Simulation summary

When tetragonal InScN2 (P4/mmm) (+1% axial strain in the [001] direction) is calculated with SevenNet-0 (machine-learned potential), the lowest ω_opt(Γ) (< 0 if imaginary) is 153.2 cm⁻¹.